## MgHfN2 (No. 141)
HSE06 results
smallest HSE06 direct gap between the first and second conduction bands near the band edge (up to 5 eV): 2.26 eV

## Sc2Zr2N3 (C2/m), (001) surface
r2SCAN results
work function φ: 3.5 eV

## Ra3La4O9 (No. 9)
DD-RSH-CAM with spin-orbit coupling results
calculated electronic band gap: 6.0 eV

## CaMg2N2 (P-3m1)
the study of doping limits (r²SCAN, against HSE06's band edges) results
n-type dopability limit below the conduction-band minimum (CBM): 0.33 eV
lowest Fermi level attainable by p-type doping, referenced to the VBM: 0.20 eV
larger of the n-type and p-type doping limits: 0.33 eV

## tungsten hexaazide (W(N3)6) (No. 147), (01-12) face
r²SCAN+rVV10 results
remark: perhaps lowered by a distortion
surface energy γ: 0.1 J m⁻²

## Ba16RhZr3Ti12O48 (No. 160)
r2SCAN results
E_form: -3.3 eV atom⁻¹

## (201) V-phase Sc2AlSi2 surface
r2SCAN results
work function φ: 4.0 eV

## Nb2Co3Ge (P63/mmc), (10-12) surface, no spin
PBEsol results
work function φ: 4.1 eV

## CoV16Si7O56 (No. 148)
r2SCAN results
density: 3.03 g cm⁻³
energy above the convex hull of competing phases: 64 meV atom⁻¹
cohesive energy (E_coh): 5.90 eV atom⁻¹

## Co2GaAl (P4/mmm), (001) surface
r2SCAN results
surface energy γ: 2.5 J m⁻²

## In2S3 (I41/amd), Mg on In's site
the study of a defect (r²SCAN, against HSE06's band edges, with one trapped carrier's self-interaction removed) results
defect formation energy E_f (EF at midgap, most favorable chemical potentials): 0.88 eV
defect formation energy at mid-gap on the lowest-energy site under the most favorable growth conditions: 0.62 eV

## cesium hexachlorogermanate (Cs2GeCl6) (No. 225)
HSE06 results
calculated electronic band gap: 3.5 eV

## Pd3S4 (Fd-3m), (210) surface
r2SCAN results
surface energy γ: 0.8 J m⁻²

## Fe4Co (I4/mmm)
r2SCAN results
magnetization M: 2.5 Bohr magnetons per atom

## silver copper sulfide (AgCuS) (No. 63)
HSEsol results
magnetization M: 0.0 Bohr magnetons per atom

## MnTiSe5 (No. 11)
r²SCAN+rVV10 results
density: 5.44 g cm⁻³
energy above the convex hull of competing phases: -1 meV atom⁻¹
cohesive energy (E_coh): 3.98 eV atom⁻¹